Calculated properties

a collision-limit estimate on CCSD(T)//PBE0-D3(BJ) run on gas-phase reaction Rh(allyl)(CO)3 → Rh(CO)3 + allyl (remark: not checked against measurements; the program warned about an electronic state) finished: log10 of an upper bound on the high-pressure rate constant in s⁻¹ (400 °C) = 1.0